Simulation summary

MoVTe4 (space group P-6m2) by r2SCAN+rVV10 (remark: without LO-TO splitting) -> highest optical phonon frequency at Γ 305 1/cm
ordered Ca0.25Sr0.75S (space group P4/mmm), -1.5% (100) biaxial strain by DFT (PBEsol) (remark: without LO-TO splitting) -> highest optical phonon frequency at Γ 292 1/cm
ordered Ba1.5Sr0.5PbS4 (space group C2) by hybrid DFT (HSE06) (remark: without LO-TO splitting) -> highest optical phonon frequency at Γ 321 1/cm
CaAu2GaAl (space group I-4m2) by DFT (PBEsol) (remark: without LO-TO splitting) -> highest optical phonon frequency at Γ 257 1/cm
NbCu4 (space group I4/m) by PET-OMat-S (machine-learned potential) (remark: without LO-TO splitting) -> highest optical phonon frequency at Γ 237 1/cm
L12 ZrRh3 (space group Pm-3m), +3.6% (111) biaxial strain by PET-MAD-S 1.6 (machine-learned potential) (remark: without LO-TO splitting) -> highest optical phonon frequency at Γ 201 1/cm
bcc SF6 (space group Im-3m) by HSE06+D3 (remark: without LO-TO splitting) -> highest optical phonon frequency at Γ 900 1/cm
K2TiTeO6 (space group Fm-3m), constrained to the K2HfTeO6 lattice by r2SCAN+D3(BJ) (remark: without LO-TO splitting) -> highest optical phonon frequency at Γ 734 1/cm
OsPt5 (space group Cmmm) by DFT (PBEsol) (remark: without LO-TO splitting) -> highest optical phonon frequency at Γ 193 1/cm
CsKCd2SPo2 (space group Cm), +1.2% (001) biaxial strain by DFT (r2SCAN) (remark: without LO-TO splitting) -> highest optical phonon frequency at Γ 304 1/cm
MgSc2HfO6 (space group R-3) by hybrid DFT (HSE06) (remark: without LO-TO splitting) -> highest optical phonon frequency at Γ 666 1/cm
Li6YLuAs4 (space group C2/m), (100) in-plane biaxial strain of +3%, no out-of-plane cell relaxation by DFT (r2SCAN) (remark: without LO-TO splitting) -> highest optical phonon frequency at Γ 431 1/cm